Computed values

transition-state theory on PBEsol with r2SCAN+rVV10's prefactor gives a single In adatom on Si(100)-(2×1), with one OH and one H on each dimer, and every OH on the same side of the row (remark: the same calculation in r2SCAN+rVV10 missed its lab check on barriers) a k_hop,2 per path, second-easiest direction (T = 25 °C) of 140 s⁻¹, a k_hop,2 per path, second-easiest direction (T = 100 °C) of 14000 s⁻¹, a k_hop,2 per path, second-easiest direction (T = 250 °C) of 2.6e+06 s⁻¹ and a k_hop,2 per path, second-easiest direction (T = 400 °C) of 4.8e+07 s⁻¹.
DFT (r2SCAN) predicts that an O atom (bonded to 1 Ga and 2 Zn; 2.96 Å from the defect) at an O vacancy (charge 0; the missing O was bonded to 1 Ga and 3 Zn; nearest metals Zn at 1.7 Å, Zn at 1.8 Å, Zn at 1.9 Å, Ga at 3.0 Å and Zn at 3.2 Å) in amorphous oxide of Ga and Zn in the atomic ratio 1:2 (remark: not checked against measurements; a learned potential made the glass; includes a lasting rearrangement of the glass; with the core hole its sign may differ) has an initial-state oxygen 1s core-electron binding energy minus its mean value in the film without defects of -0.53 eV and an initial-state O 1s core-level shift (CLS) from the same atom's binding energy in the pristine structure of -0.12 eV.